DFT results

| Crystal | Space group | measured | Method | Result |
|---|---|---|---|---|
| TlAuS2 | C2/c | - | hybrid DFT (HSE06) | calculated energy band gap 1.35 eV |
| Eu2MgH2O2 | I4/mmm | - | r2SCAN+rVV10 | mean atomic volume 13.7 Å³/atom |
| MnO(OH) | Fdd2 | MnO(OH) (manganite, P21/c): density 4.32 g/cm³ (average for natural mineral samples) | r2SCAN+U | mass density 4.29 g/cc |
| C6H3N2Br5 | P1 | - | r2SCAN+D4 | calculated min. direct gap 2.43 eV |
| Si3B4O12 | P1 | - | DFT-PBE | mass density 1.01 g/cc; cohesive energy 6.55 eV atom⁻¹ |
| MnRuF6 | R-3 | - | DFT (r2SCAN) | calculated min. direct gap 0.29 eV |
| SrLa2O4 | Pbam | - | the learned potential PET-MAD, at its own relaxed structure and not DFT's | volume V after geometry optimisation with a machine-learned force field 16.93 Å³/atom; formation energy from a machine learning potential at its own optimized geometries -3.439 eV atom⁻¹; MLIP energy above competing phases (MLIP-relaxed structures) 52 meV/atom |
| Rb2NiCoCl6 | P4/mmm | - | r2SCAN+U+rVV10 | magnetic moment per atom 0.00 μB per atom |
| Mg2OsH4 | Cmcm | - | r2SCAN+rVV10 | mass density 5.74 g/cc; decomposition energy ΔEd (compound minus competing phases) 3 meV/atom; cohesive energy 3.43 eV atom⁻¹ |
| CsNaBaO2 | P-3m1 | - | rev-vdW-DF2 | mass density 4.85 g/cc; decomposition energy ΔEd (compound minus competing phases) 7 meV/atom |
| EuCuP | I4_1md | - | DFT (r2SCAN) | rigidity modulus 55 GPa; tensile modulus 135 GPa |
| W11B4P4 | P-4m2 | - | DFT (r2SCAN) | decomposition energy ΔEd (compound minus competing phases) 102 meV/atom; cohesive energy 6.87 eV atom⁻¹; N(EF) 0.45 per eV per atom |